| Compound | Space group | Method | Bulk modulus [GPa] |
|---|---|---|---|
| CuAg3In | Pnma | r2SCAN | 97 |